Computed values

gaseous GeMe2(OMe), name: methoxodimethylgermanium / CCSD(T)//ωB97X-D3(BJ) (remark: not checked against measurements) / vertical ionization energy: 7.43 eV / adiabatic ionization energy: 6.31 eV / vertical electron affinity: 0.85 eV / adiabatic electron affinity: 1.57 eV / anion vertical detachment energy: 2.13 eV
clean TiN(100) surface, diethyl sulfide adsorbed, A = 1.16 nm² per cell / optB88-vdW//r2SCAN+rVV10 (remark: not checked against measurements) / molecular adsorption energy (negative if bound): -1.06 eV
proton bound to O at the 180° domain wall on (11-20) in R3c LiTaO3, Y wall, q = +1, defect at rhombohedral fractional coordinates (0.25, 0.625, 0.875) of the non-polar parent, wall area per defect 81 Å² / r2SCAN+rVV10 (remark: not checked against measurements) / barrier for the same area of wall without the defect: 0.130 eV
gas-phase reaction TeH(NiPr2) → TeH(NHiPr) + propene / CCSD(T)//PBE0-D3(BJ) (remark: not checked against measurements) / activation enthalpy at 298 K (one step): 260.4 kJ/mol
a-InGaZnO (In:Ga:Zn = 1:1:2), Zn atom (bonded to 4 O; 3.26 Å from the defect) at an O vacancy holding one H (charge +1; as H on metal; the missing O was bonded to 1 Ga and 2 Zn; nearest metals Ga at 1.8 Å, Zn at 2.0 Å, Zn at 2.5 Å, Zn at 3.5 Å and Zn at 3.7 Å) / LAK on r2SCAN geometries (remark: such values missed their lab check; a learned potential made the glass) / quadrupole coupling C_Q of ⁶⁷Zn: 14.7 MHz
gas-phase reaction Hf(CH3O)(MeCp)2(CH3) → Hf(CH3O)(MeCp)2 + CH3 / r2SCAN-D4//PBE0-D3(BJ) (remark: not checked against measurements) / reaction enthalpy at 298 K: 252.0 kJ/mol
the reaction AlClI2* → AlI2* + Cl* on Al/Ni-terminated NiAl(110) / harmonic transition-state theory on rev-vdW-DF2 (remark: this method missed its lab check on barriers; a pose with a barely broken bond is lower) / log10 of the forward rate constant in s⁻¹ (200 °C): 8.3 / log10 of the forward rate constant in s⁻¹ (300 °C): 9.1 / log10 of the forward rate constant in s⁻¹ (400 °C): 9.7
fluorinated wurtzite ZnO(10-10), with 11.9 F per nm², reaction Zn* + F* + Ga(NMe2)3(g) → Zn(NMe2)* + GaF(NMe2)2(g) at a top Zn atom (originally bonded to 4 F and 1 O), 1.34 nm² cell / HSE06-D3(BJ)//r2SCAN+rVV10 (remark: not checked against measurements; the surface is metastable, as it has a lower form) / reaction energy of the ligand's uptake: -0.63 eV
H-terminated 4H-SiC(0001) (one H per surface Si atom), reaction Si-H* + MoOCl4 → Si-Cl* + MoHOCl3, 0.98 nm² surface unit cell, gas-phase pressure of 10 Pa / transition-state theory on HSE06-D3(BJ)//r2SCAN+rVV10 (remark: r2SCAN+rVV10 missed its lab check on sticking probabilities; an electron probably moves on adsorption; on the hexagonally stacked one of this polytype's two terraces; with estimated vibrations) / Arrhenius activation energy of the reaction from the adsorbed state (250 °C): 1.74 eV / log10 of the rate constant of the reaction from the adsorbed state in s⁻¹ (250 °C): -4.6
baddeleyite-type HfO₂, Ruᵢ center, total magnetization (μB): 0 for q = 0, 1 for q = -1, metastable minimum for q = -1 / HSE06 (remark: one charge is never the lowest (negative U); from an extrapolated curve; such barriers missed their lab check, and real ones can be far lower) / classical capture barrier from the configuration-coordinate curves (electron capture at charge 0): 0.03 eV / Marcus capture barrier (electron capture at charge 0): 0.04 eV
single Ta-for-Ti substitution 4.2 Å under the Al-terminated (110) face of γ-phase TiAl, indexed on the four-atom unit cell / r2SCAN+rVV10 on rescaled rev-vdW-DF2 geometries (remark: the same calculation in rev-vdW-DF2 missed its lab check on pure metals; the slab may have a lower magnetic state) / substitution energy (Ta taken from solid Ta, Ti returned to solid Ti): 0.27 eV
amorphous TiO2 with 4.1 OH per nm², reaction O-H* + Ru(C6H6)(chd) → O-Ru(C6H6)(chd·H)* (Ru(C6H6)(chd) = (benzene)(1,3-cyclohexadiene)ruthenium), 1.46 nm² cell, gas at 10 Pa / transition-state theory on r2SCAN+rVV10 (remark: this method missed its lab check on sticking probabilities; a lower path may exist; one patch of a glass that a learned potential made) / Arrhenius activation energy of the reaction from the adsorbed state (250 °C): 0.40 eV / log10 of the prefactor of the reaction from the adsorbed state in s⁻¹ (250 °C): 11.8 / log10 of the rate constant of the reaction from the adsorbed state in s⁻¹ (250 °C): 7.9 / log10 of the reverse rate constant in s⁻¹ (250 °C): 6.5 / log10 of the forward rate per site in s⁻¹, ignoring the reverse reaction (250 °C): 3.6
gas-phase reaction YCp2(NEtMe) → YCp2 + NEtMe / a collision-limit estimate on PBE0-D3(BJ) (remark: not checked against measurements) / log10 of an upper bound on the high-pressure rate constant in s⁻¹ (200 °C): -16.3 / log10 of an upper bound on the high-pressure rate constant in s⁻¹ (300 °C): -9.9 / log10 of an upper bound on the high-pressure rate constant in s⁻¹ (400 °C): -5.4
dissociation of adsorbed MoO₂Cl₂ into adsorbed MoOCl₂ and O on H-precovered Mo(321) (10.8 H atoms per nm²), in-plane cell area 1.11 nm² / harmonic transition-state theory on RPBE//rev-vdW-DF2 (remark: a pose with a barely broken bond is lower; an adsorbed state may be short-lived; it may split as it lands; the layer rearranges into a higher form than its reference, and a lower one may exist; may be too fast, as any rise to the separated fragments isn't counted) / log10 of the forward rate constant in s⁻¹ (200 °C): 9.6 / log10 of the forward rate constant in s⁻¹ (300 °C): 10.3 / log10 of the forward rate constant in s⁻¹ (400 °C): 10.7
CH3C(CH2)OH adsorbed on Co/Si-terminated CoSi2(110) / detailed balance with unit sticking on rev-vdW-DF2 (remark: this method missed its lab check on binding energies) / log10 of the desorption rate constant in s⁻¹ (200 °C): 5.3 / log10 of the desorption rate constant in s⁻¹ (300 °C): 7.6 / log10 of the desorption rate constant in s⁻¹ (400 °C): 9.1
OH-terminated amorphous Al₂O₃ (7.2 OH nm⁻²), reaction O-[C2H6ClSi]* + MoO2Cl2 → O-MoOCl2(O[C2H6ClSi])* at a full inhibitor layer of dichlorodimethylsilane (bound by SiMe2Cl2 + H* → SiC2H6Cl* + HCl; 3.6 per nm²), less one molecule per cell,, 1.11 nm² surface unit cell, gas-phase pressure of 10 Pa / transition-state theory on optB88-vdW//r2SCAN+rVV10 (remark: not checked against measurements; one patch of a glass that a learned potential made; the slab has a lower form; with estimated vibrations) / Arrhenius activation energy of the reaction from the adsorbed state (400 °C): 0.92 eV / log10 of the rate constant of the reaction from the adsorbed state in s⁻¹ (400 °C): 4.5 / log10 of the reverse rate constant in s⁻¹ (400 °C): 3.1 / log10 of the forward rate per site in s⁻¹, ignoring the reverse reaction (400 °C): -2.8